Computed values

| compound | case | functional | remark | shortest adsorbate–surface H–Ni distance (H of the adsorbate, Ni of the surface) [angstrom] | precursor Ru height above the top non-hydrogen atom of the undisturbed layer [angstrom] | q_Bader of the adsorbed molecule [e] |
|---|---|---|---|---|---|---|
| bare NiSi(010), in the setting Pnma, whose b is the shortest axis | bis(ethylcyclopentadienyl)ruthenium adsorbed on a full inhibitor layer of (dimethylamino)trimethylsilane (bound by SiMe3(NMe2) → SiC5H14N* + ½ H2; 0.9 per nm²), 1.13 nm² cell | r²SCAN+rVV10 | the slab has a lower form | 2.29 | 0.0 | -0.09 |